First-principles data

Formula	Space group	System	Theory	Remark	Result
(10-11) Ta7V6 surface	No. 166	12.9 Å thick layer	r2SCAN+rVV10	-	WF 4.19 eV
(010) Ta3W2Mo surface	No. 65	13.6 Å thick layer	AM05	doubtful: it includes the strain energy of another functional's geometry	surface formation energy 3.26 J m-2
(101) Sc3Co2Zn surface	No. 123	8.9 Å thick layer	PBEsol	-	surface formation energy 2.02 J m-2
ZrTiSe4	P2/m	Bi substituting for Se (next to 2 Ti and 1 Zr), 1 in 16	HISS	-	density of states N(E) averaged over approximately EF ± 0.4 eV 0.200 states/eV per atom
Hf2S3Se	No. 6	free-standing 2D crystal, 4 layers thick	GAM	-	calculated Eg^dir 0.839 eV
In2Al2As3Sb	No. 156	Se-on-Sb substitution, 1-in-4 replacement	r2SCAN	-	lattice parameter a 4.231 Å; c 13.99 Å; mean dopant–neighbour distance over the 4 closest atoms 2.657 Å; relative variation of the volume per atom -0.479 %
(010) RbAu2PSe4 surface	No. 23	12.0 Å thick layer	PBEsol+D3(BJ)	-	ionisation energy 5.23 eV
CrVO4-type TlPO4	-	-	HSE06	-	calculated largest Eg near the Fermi energy 2.557 eV; calculated HOMO-LUMO gap 2.557 eV
wolframite-type ScTaO4	P2/c	-	HSE06	-	calculated largest Eg near the Fermi energy 5.835 eV; calculated HOMO-LUMO gap 5.835 eV
BaCa2Zn11	Immm	-	r2SCAN	-	calculated bandgap energy 0.00 eV
Ga8P7As	P1	-	GAM	-	calculated largest Eg near the Fermi energy 1.881 eV; calculated HOMO-LUMO gap 1.881 eV
(110) CaY3Bi4 surface	No. 13	11.2 Å thick layer	HSE06	-	WF 4.51 eV
BaSnNb2O8	No. 12	-	PBEsol	doubtful	me* 2.07 m_0
AlSb	No. 63	-	r2SCAN	-	density of states N(E) averaged over approximately EF ± 0.4 eV 0.281 states/eV per atom
FeSeO4	Pmn21	-	HSE12	not the ground state	calculated bandgap energy 3.58 eV
Mg3PtPd	-	slab model of the (001) surface, approximately 9 Å in thickness, {110}-oriented in the parent tetragonal frame, lithium in place of the outermost magnesium	HSE12s	-	WF 3.47 eV
MgHgS2	No. 122	As-on-S substitution, 1-in-16 replacement	HSE06	-	calculated HOMO-LUMO gap 0.000 eV
RhNiZn2	No. 225	-	PBEsol	-	density of states N(E) averaged over approximately EF ± 0.2 eV 0.349 states/eV per atom; mean carrier speed at the Fermi energy 5.439 10⁵ m/s
Ga5AlN5As	No. 156	Zn-on-Ga substitution (site 1 of 5), 1-in-20 replacement	r2SCAN+D3(BJ)-ATM	doubtful	ΔE_sub 0.14 eV
Cu2Si	No. 189	neutral H at an interstitial site, 27-atom host supercell, Cu-rich regime	PBEsol	-	defect formation enthalpy ΔHf 1.33 eV
Ga3AlPAs3	Pmm2	-	PBEsol	-	calculated largest Eg near the Fermi energy 0.996 eV; calculated HOMO-LUMO gap 0.996 eV
Co2AgCu	R3m	(11-20) surface, 3.9 Å film	r2SCAN	-	density of states N(E) averaged over approximately EF ± 0.2 eV 0.469 states/eV per atom; spin polarisation of the electronic states near the Fermi level -44.88 %; largest local magnetic moment (spin contribution) 2.063 Bohr magnetons
MgPb4Se5	C2/m	(100) surface, 6.1 Å film	r2SCAN	-	calculated bandgap energy 1.38 eV
SrRu2O6	No. 162	Fe-on-Ru substitution, 1-in-6 replacement	r2SCAN+rVV10	-	net μ_spin per cell 0.000 Bohr magnetons; largest local magnetic moment (spin contribution) 2.264 Bohr magnetons